{"formula": "threefold-coordinated As with a dangling bond, bonded to one As, one Ga and one In, near the interface of Al2O3 on the As-terminated In0.5Ga0.5As(001) surface", "case": "1.4 Å into the In0.5Ga0.5As from interface 2, the lower As-terminated (001) face of In0.5Ga0.5As against Al2O3, total charge 0, reaction: As-H + H′2 → As-H′ + HH′", "xc": "RPBE", "remark": "one path at one site in one model; an end point may not be fully relaxed; more than one step, with one saddle converged; not checked against measurements", "energy of the transition state relative to the final state [eV]": 0.64}
{"formula": "the reaction RhCl(PF3)2* → RhCl(PF3)* + PF3* on Rh(111) precovered with 6.4 CH3 per nm²", "case": "1.57 nm² cell", "xc": "RPBE//rev-vdW-DF2", "remark": "the barrier may be too high, as the path starts above the reactants' lowest state; any barrier to entering the layer is left out", "TS energy vs. gas-phase reactant [eV]": 0.46}
{"formula": "breakup of surface-bound IrH(PF3)4 into adsorbed IrH(PF3)3 and PF3 fragments on the (111) face of iridium already carrying 5.6 NH per square nanometer", "case": "1.61 nm² cell", "xc": "RPBE//rev-vdW-DF2", "remark": "the layer has a lower arrangement that the search missed; the barrier may be too high, as the path starts above the reactants' lowest state; the layer rearranges into a higher form than its reference, and a lower one may exist; the search may have missed a lower arrangement of the layer; a lower path, on which other bonds change too, may exist; only an estimate, as no saddle converged; the reactant is unbound in this method, so this means little", "transition-state energy relative to the adsorbed reactant [eV]": 1.98}
{"formula": "θ-Al2O3", "sg": "C2/m", "case": "Mg on Al's site next to interstitial H, charge 0, C1 symmetry, local vibrational mode: the highest of 2, mainly a stretch of O-H", "xc": "HSE06 at r2SCAN's lattice", "remark": "rough, as the stretch pulls hard on its neighbours", "harmonic wavenumber ν̃ [1/cm]": 3387}
{"formula": "amorphous Ga2O3", "case": "O atom (bonded to 3 Ga; 4.00 Å from the defect) (the lower in shift of 2 such) at interstitial H (charge -1; as a hydroxyl; nearest metals Ga at 2.4 Å, Ga at 2.6 Å, Ga at 3.0 Å, Ga at 3.4 Å and Ga at 3.4 Å)", "xc": "DFT-r2SCAN", "remark": "not checked against measurements; a learned potential made the glass; metals trap two of the electrons; includes a lasting rearrangement of the glass; without the cell's charged background, about 0.2 eV higher per unit of positive charge; with the core hole its sign may differ", "initial-state O 1s core-level shift (CLS) from the mean O binding energy in the defect-free film [eV]": -0.14, "O 1s binding energy shift in the initial-state approximation, relative to the same atom without the defect [eV]": -0.67}
{"formula": "hydrolysis of the Si–O bond in SiF3-OSn(OH)3 (tin silicate cluster model) by water in aqueous solution", "case": "3 further explicit waters, in pure water, associative path", "xc": "r2SCAN-D4/SMD//B3LYP-D4", "remark": "this method missed its lab check; no saddle was found, so a constrained structure stands in for it; includes the metal's uptake of water; the metal may hold too few waters; forms with a further bridge, which can be much lower, were left out", "ΔG‡ of TS4 (Si–O bond scission) measured from the separated reactants at 25 °C [kJ/mol]": -32.1}
{"formula": "HfO2", "sg": "Pca21", "case": "Lu on Hf's site, charge 0, spin 1/2, about C1 symmetry, nucleus: Lu with 7 O at 2.13 to 2.43 Å, part of the defect, 4.66 Å from the atom with the most spin", "xc": "r2SCAN on HSE06 geometries", "remark": "a lower, rearranged state exists; the defect's images may have set the spin's place; the electron may be partly the host's own; the isotropic part lacks core polarization", "¹⁷⁵Lu isotropic hyperfine coupling constant A_iso [MHz]": 3.52, "anisotropic ¹⁷⁵Lu hyperfine constant b (A∥ = a + 2b) [MHz]": 12.0}
{"formula": "gas-phase formation of ZrH2Cl2 and SiH3Cl from ZrHCl3 and SiH4 via ligand exchange", "xc": "ωB97M-V//ωB97X-D3(BJ)", "remark": "not checked against measurements", "ΔH_rxn at 298 K [kJ/mol]": 121.4, "Gibbs free energy of reaction at 100 °C and 1 bar [kJ/mol]": 114.3, "Gibbs free energy of reaction at 200 °C and 1 bar [kJ/mol]": 111.9, "Gibbs free energy of reaction at 300 °C and 1 bar [kJ/mol]": 109.5, "Gibbs free energy of reaction at 400 °C and 1 bar [kJ/mol]": 106.9}
{"formula": "reaction Ni(CH2CHCH2)(Cp)* → Ni(CH2CHCH)(Cp)* + H* on Ni-terminated δ-Ni2Si(100) (axes b < a < c) precovered with 13.4 Si per nm²", "case": "1.05 nm² cell", "xc": "harmonic transition-state theory on rev-vdW-DF2", "remark": "this method missed its lab check on clean surfaces' barriers; the surface itself rearranges; may be too fast, as any rise to the separated fragments isn't counted", "base-10 logarithm of the forward reaction rate constant in s⁻¹ at 200 °C": -1.9, "base-10 logarithm of the forward reaction rate constant in s⁻¹ at 300 °C": 0.8, "base-10 logarithm of the forward reaction rate constant in s⁻¹ at 400 °C": 2.7, "log10 of the fraction of gas-phase collisions with the surface that lead to reaction at 300 °C": 0.0}
{"formula": "amorphous indium zinc oxide with an atomic In:Zn ratio of 5:1", "case": "O atom (neighbours Zn at 2.11 Å (which has 5 O), Zn at 2.16 Å (4 O), In at 2.17 Å (5 O), In at 2.18 Å (3 O); 2.62 Å from the defect) at an O vacancy (charge 0; the missing O was bonded to 2 In and 1 Zn; nearest metals In at 1.2 Å, In at 2.1 Å, Zn at 2.2 Å, Zn at 3.1 Å and In at 3.4 Å), 1 eV broadening, energy scale calibrated to ZnO's measured peak", "xc": "r2SCAN with half a core hole", "remark": "such values missed their lab check; a learned potential made the glass", "E_onset (O K-edge, σ = 0.25 Mb) [eV]": 530.83, "spectral centroid Ec of the oxygen K-edge absorption in the range 528 to 548 eV [eV]": 538.27, "O K-edge XAS peak position (1st of 5 peaks) [eV]": 532.3, "E_peak (O K-edge XAS, 2nd of 5 peaks) [eV]": 535.1, "O K-edge XANES peak position (peak 3 of 5) [eV]": 536.5, "O K-edge XAS peak position (4th of 5 peaks) [eV]": 540.4}
{"formula": "amorphous InGaZnO4 of low density (5.24 g/cm³)", "case": "O atom (bonded to 1 In, 1 Ga and 1 Zn; 2.80 Å from the defect) at an O vacancy holding one H (charge -1; as H on metal; the missing O was bonded to 1 In, 1 Ga and 1 Zn; nearest metals Ga at 1.5 Å, Zn at 1.7 Å, In at 2.3 Å, Zn at 3.0 Å and Zn at 3.3 Å)", "xc": "DFT-r2SCAN", "remark": "not checked against measurements; a learned potential made the glass; it may ionize in a larger cell; metals trap two of the electrons, and in HSE06 such forms are almost never as stable as charge +1; without the cell's charged background, about 0.2 eV higher per unit of positive charge; with the core hole its sign may differ", "initial-state O 1s core-level shift (CLS) from the mean O binding energy in the defect-free film [eV]": -0.73, "O 1s binding energy shift in the initial-state approximation, relative to the same atom without the defect [eV]": -0.03}
{"formula": "Q³ α-cristobalite SiO2(101) surface (4.9 SiOH nm⁻²)", "case": "band of the O-H stretch of hydrogen-bonded OH bonded to Si (one mode per cell) at the reacting site before the step O-MoOCl3* + H → O-MoOCl2* + HCl (earlier: MoOCl4 binds at O-H and loses Cl as HCl), 1.6 nm² cell", "xc": "rev-vdW-DF2", "remark": "such values missed their lab check in r2SCAN+rVV10", "band position (harmonic approximation) [1/cm]": 3520}
{"formula": "H3O⁺-promoted hydrolysis of the Si–N bond of the Si3N4 model cluster SiF3-NHSiH3 in water", "case": "1 further explicit water, etchant at 1 mol/L, associative path", "xc": "r2SCAN-D4/SMD//B3LYP-D4", "remark": "this method missed its lab check; with so few waters the separated reactants lie too high, so the etchant seems too reactive", "relative Gibbs energy of the pre-reactive complex (25 °C, separated reactants as zero) [kJ/mol]": 31.0, "ΔG_TS1 relative to the sum of the isolated reactants (Si–O bond making, T = 25 °C) [kJ/mol]": 57.2, "ΔG(INT1, adduct) at 25 °C relative to separated reactants [kJ/mol]": 7.1, "relative free energy of the second transition structure (H transfer) at 25 °C, with the sum of the isolated reactants set to zero [kJ/mol]": 28.4, "Gibbs energy ΔG of the 2nd intermediate (addition complex) relative to the infinitely separated reactants at 25 °C [kJ/mol]": 13.1, "G(TS3) − G(separated reactants) at 25 °C for Si–N bond breaking with 2 H transfers [kJ/mol]": 42.0}
{"formula": "the aqueous oxidation of the Si-Ge bond of SiH(GeH3)(OH)-GeH3 (a cluster model of SiGe) by H2O2 with F⁻", "case": "3 further explicit waters, etchant at 1 mol/L, its parts already together, multistep oxidation", "xc": "ωB97M-V/SMD//B3LYP-D4", "remark": "this method missed its lab check; the change with temperature is unreliable; ωB97M-V's barriers for Ge and SiGe are far above those from measured etch rates", "overall free-energy barrier ΔG‡ (80 °C, largest climb from the reactants or any earlier minimum) [kJ/mol]": 77.8, "per-bond log10 TST rate (rate in s⁻¹) for 1 M preassociated etchant at T = 80 °C": 1.4}
{"formula": "(10-10) face of AlN with all outermost Al singly NH2-terminated and all outermost N singly H-terminated", "case": "reaction N-AlMe2* + H → N-AlMe(CH2)* + H2 (hydrogen abstraction by a radical; following N-H* + AlMe3 → N-AlMe2* + CH4; the grafted Al is bonded to one N and one NH2 of the surface), 0.93 nm² cell", "xc": "transition-state theory on r2SCAN+rVV10", "remark": "not checked against measurements", "common logarithm of the rate coefficient in s⁻¹ for reaction from the adsorbed state at T = 300 °C": 11.5, "common logarithm of the rate coefficient in s⁻¹ for reaction from the adsorbed state at T = 400 °C": 11.8}
{"formula": "a-ZrSiO4", "case": "one N2 molecule", "xc": "rev-vdW-DF2 on r2SCAN+rVV10 geometries", "remark": "not checked against measurements; a learned potential made the glass; in some cells what the saddle joins is unconfirmed, or the barrier is only a lower bound for its path", "median permeation activation energy EP (5 cells, maximum along the most favorable pathway through the glass, measured from the free gas) [eV]": 2.32, "energy barrier for diffusion along the easiest path through the glass (highest point minus lowest-energy site, median of 5 supercells) [eV]": 2.18}
{"formula": "HfO2/SiO2 on strained Si0.5Ge0.5(001) lattice-matched in plane to Si", "case": "Si atom (bonded to 1 O at 1.65 Å, 2 Ge at 2.39 to 2.42 Å and 1 Si at 2.48 Å; 1.3 Å from the defect's centre; 0.4 Å into the Si0.5Ge0.5 from the Si0.5Ge0.5/SiO2 interface at the channel's upper face) at an O vacancy (charge 0; 0.1 Å into the amorphous SiO2 from the Si0.5Ge0.5/SiO2 interface at the channel's upper face) in a stack", "xc": "r2SCAN ΔSCF on HSE06 geometries", "remark": "atoms' shifts narrowly missed their lab check; one small model of the interface; the alloy is an ordered stand-in; the frozen core made Si's shifts 12% too large in test molecules", "defect-induced shift in the Si 2p binding energy of the same atom [eV]": -0.67}
{"formula": "normal As-As bond with 2 extra H atoms near the Al2O3/GaAs(001) interface with As termination", "case": "1.0 Å into the GaAs from interface 1, the upper As-terminated (001) face of GaAs against Al2O3", "xc": "HISS", "remark": "one site in one model; one charge is only metastable; the same calculation in HSE06 missed its lab check", "trap energy ET − EV for the +1/0 transition, with respect to the GaAs valence band [eV]": -0.19}
{"formula": "the reaction H2O2* → OOH* + H* on Co(0001)", "xc": "harmonic transition-state theory on RPBE//rev-vdW-DF2", "remark": "only an estimate, as no saddle converged; a reactant or product has no intact minimum; further bonds break past the saddle", "base-10 logarithm of the forward reaction rate constant in s⁻¹ at 200 °C": 6.2, "base-10 logarithm of the forward reaction rate constant in s⁻¹ at 300 °C": 7.4, "base-10 logarithm of the forward reaction rate constant in s⁻¹ at 400 °C": 8.3, "log10 of the fraction of gas-phase collisions with the surface that lead to reaction at 300 °C": -7.8}
{"formula": "4-atom niobium cluster supported on monolayer PtSe2 in the 1T phase", "case": "lowest flat-lying form", "xc": "r2SCAN+rVV10", "remark": "the flat form isn't level", "minimum intra-cluster Nb-Nb bond length [Å]": 2.61, "d_min(Se_surf) [Å]": 2.48, "overall charge state of the cluster from Bader charge analysis [e]": 2.88, "total Hirshfeld spin moment of the cluster [Bohr magnetons]": 1.9, "binding energy of the cluster to the surface, relative to the free cluster in the same frozen geometry (positive if bound) [eV]": 7.43}
{"formula": "HNMe2 adsorbed on GaAs(100)-(2×2), ending in As-S pairs", "case": "coverage 0.78 per nm², intact", "xc": "ωB97M-V//r2SCAN+rVV10", "remark": "not checked against measurements", "E_ads (negative for stable adsorption) [eV]": -1.12}
{"formula": "amorphous gallium zinc oxide with an atomic Ga:Zn ratio of 1:2", "case": "Ga atom (bonded to 4 O; 3.26 Å from the defect) at interstitial H (charge -1; as H on metal; nearest metals Zn at 1.6 Å, Zn at 1.7 Å, Zn at 2.9 Å, Zn at 3.1 Å and Ga at 3.2 Å)", "xc": "LAK on r2SCAN geometries", "remark": "such values missed their lab check; a learned potential made the glass; usually not the lowest form at this charge", "NQCC C_Q for Ga-71 [MHz]": -17.7}
{"formula": "Al3Pd2", "sg": "P-3m1, no. 164", "case": "D513 structure, in tension along [10-10], other stresses relaxed", "xc": "DFT-r2SCAN", "volumetric strain at a tensile strain of 1% [%]": 0.5, "volumetric strain at a tensile strain of 2.5% [%]": 1.2, "volumetric strain at a tensile strain of 5% [%]": 2.2, "volumetric strain at a tensile strain of 7.5% [%]": 3.3, "volumetric strain at a tensile strain of 10% [%]": 4.3, "volumetric strain at a tensile strain of 12.5% [%]": 5.2}
{"formula": "wz-AlN with a cation-site Fe concentration of 25%", "case": "stress-free, one quasi-random Al36Fe12N48 cell, single domain", "xc": "DFT-r2SCAN", "remark": "not checked against measurements; an electronic state is unsure", "C11 [GPa]": 360, "C12 [GPa]": 142, "C13 [GPa]": 120, "C33 [GPa]": 339, "C44 [GPa]": 102}
{"formula": "an O vacancy with 2 N in place of 2 O beside it near the interface of amorphous ZrO2 on amorphous Al2O3", "case": "0.1 Å into the amorphous Al2O3 from interface 1", "xc": "TASK", "remark": "one site in one model; a metastable level in HSE06; involves a charge at which two N have bonded as N2 or its anion; a nearby site is lower; a lower state of another sort isn't counted; includes a wider rearrangement of the stack; an unsure charge correction; the same calculation in HSE06 missed its lab check", "(+6/+5) charge transition level above the VBM of amorphous ZrO2 [eV]": 1.34}
{"formula": "H-terminated Si0.5Ge0.5(100)-(2×1) with one H per dimer atom", "case": "etch step Cl2(g) → Cl (on the site's neighbour Ge) + Cl (on the site's own Si), with the surface's Si-Ge parted (the first reaction of Cl2 near the Si-Si back bond of (*Ge)(*GeH)(*Si)SiH), at a site with one Si that starts bonded to H at 1.49, Si at 2.36, Ge at 2.40 and Ge at 2.45 Å, 1.22 nm² cell", "xc": "transition-state theory on RPBE//r2SCAN+rVV10", "remark": "r2SCAN+rVV10 missed its lab check on barriers; another bond may react more easily; one random arrangement of the alloy", "log10 of the elementary-step rate per free surface site in s⁻¹ from the gas at p = 1 Torr and T = 25 °C": -5.3, "log10 of the elementary-step rate per free surface site in s⁻¹ from the gas at p = 1 Torr and T = 250 °C": -1.7, "log10 of the elementary-step rate per free surface site in s⁻¹ from the gas at p = 1 Torr and T = 600 °C": 0.3}
{"formula": "slab model of the tetragonal ZrO2 (101) surface (P42/nmc, free-standing, 6 cation layers)", "case": "indexed on a 3.6 × 3.6 × 5.2 Å cell, bare, doped with 1 Hf for Zr per 45 Å² cell, dopants in the second cation layer", "xc": "LDA on r2SCAN+rVV10 geometries", "remark": "not checked against measurements", "solution energy (taking up monoclinic HfO2 and giving off monoclinic ZrO2) [eV per Hf]": 0.068, "Δ(E_vac,near − E_vac,far) on doping (faces near to and far from the dopants) [eV]": 0.01}
{"formula": "AuAl2", "sg": "Fm-3m", "case": "fluorite-type structure, in shear on (111) along [11-2], other stresses relaxed", "xc": "DFT-r2SCAN", "strain energy at 1.4% shear strain [meV/atom]": 0.4, "strain energy at 3.5% shear strain [meV/atom]": 2.5, "strain energy at 7% shear strain [meV/atom]": 10.7, "strain energy at 10.5% shear strain [meV/atom]": 25.3, "strain energy at 14% shear strain [meV/atom]": 46.7, "strain energy at 17.5% shear strain [meV/atom]": 75.3}
{"formula": "amorphous indium gallium zinc oxide with an atomic ratio of In:Ga:Zn = 2:3:1", "case": "O atom (neighbours Ga at 1.96 Å (which has 5 O), In at 2.10 Å (6 O), In at 2.28 Å (6 O), In at 2.37 Å (6 O)), defect-free, quenched sample 3, 1 eV broadening, energy scale calibrated to ZnO's measured peak", "xc": "LAK with a full core hole on r2SCAN geometries", "remark": "such values missed their lab check; a learned potential made the glass", "E_onset (O K-edge, σ = 0.25 Mb) [eV]": 531.81, "spectral centroid Ec of the oxygen K-edge absorption in the range 528 to 548 eV [eV]": 538.39, "O K-edge XAS peak position (1st of 3 peaks) [eV]": 533.4, "E_peak (O K-edge XAS, 2nd of 3 peaks) [eV]": 536.2, "O K-edge XANES peak position (peak 3 of 3) [eV]": 538.5}
{"formula": "bare Ge(100) p(2×2) surface with tilted dimers", "case": "Ga atom (bonded to 3 C, and to Ge of the surface) of intact adsorbed GaMe3, coverage 0.78 per nm²", "xc": "HSE06 ΔSCF on r2SCAN+rVV10 geometries", "remark": "its lab check passed, but had no case like this; its calibration, in a metal, may not carry over; at best metastable, as a reacted form is lower", "EB(Ga 2p3/2) (adsorbate-free surface E_vac = 0, calibrated to one experimental line) [eV]": 1120.15}
{"formula": "bare monoclinic ZrO2(001)", "case": "C atom (in C2H5S; bonded to 3 H and C) of reacted EtSH (split into C2H5S (on Zr) and H (on O)), coverage 0.93 per nm²", "xc": "r2SCAN ΔSCF on r2SCAN+rVV10 geometries", "remark": "its lab check passed, but had no case like this; the surface is metastable, as it has a lower form; other products may be lower", "EB(C 1s) (adsorbate-free surface E_vac = 0, calibrated to one experimental line) [eV]": 289.94}
{"formula": "nitrogen on the oxygen site near the interface of a-HfO2 on a-InGa3Zn2O8", "case": "0.1 Å into the amorphous InGa3Zn2O8 from interface 1, at a site bonded to 2 Hf + 1 In, Fermi level at the VBM of amorphous InGa3Zn2O8, against N2 molecules and O2 molecules", "xc": "DFT-r2SCAN", "remark": "one site in one model; not checked against measurements", "formation energy, charge state 0 [eV]": 5.10}